Calculated properties

Compound & Space group & Case & Functional & Result \\
\hline
CsCd2SbTe & Pnma & temperature: 300 & Boltzmann equation in PET-MAD, on a structure that the potential relaxed and DFT didn't & share of the lattice thermal conductivity that is tunnelling between modes at 300 K by the Boltzmann equation in a learned potential 14.22 %; share of the heat-carrying phonons' scattering that is by four-phonon collisions at 300 K by the Boltzmann equation in a learned potential 18.9 %; free path beyond which half of the heat is carried at 300 K by the Boltzmann equation in a learned potential 17.0 nm; lattice thermal conductivity along a at 300 K by the Boltzmann equation in a learned potential 0.64 W/(m K); lattice thermal conductivity along b at 300 K by the Boltzmann equation in a learned potential 0.89 W/(m K); lattice thermal conductivity along c at 300 K by the Boltzmann equation in a learned potential 0.74 W/(m K) \\
Sr$_5$Se$_{14}$ & P$\bar{4}$ & - & r2SCAN+rVV10 & calculated band gap 1.0 eV \\
CdBeTe$_2$ & P$\bar{4}$m2 & - & DD-r2SCANH with spin-orbit coupling & excess of the least direct gap over the band gap by DD-r2SCANH 0.13 eV \\
CrHfSbO6 & P21/c & - & r2SCAN+U & formation energy -2.6 eV/atom \\
CdZnSeS & R3m & - & phonons at Γ and the response to a field (r2SCAN) & static permittivity, as AMSET was given it 10.0; polar phonon's effective energy 32 meV \\
Be$_2$TeSe & I$\bar{4}$2d & compare: mixture & RPBE & volume in RPBE 20.47 Å³ per atom; formation energy in RPBE -0.522 eV per atom \\
(100) MnSnN$_2$ surface & Pna2$_1$ & - & DFT-r2SCAN & surface energy 1.1 J/m2 \\
TmCuO$_2$ & R$\bar{3}$m & temperature: 300 & DFT-HSE06 & lattice thermal conductivity along c at 300 K by the Boltzmann equation in HSE06 35.89 W/(m K) \\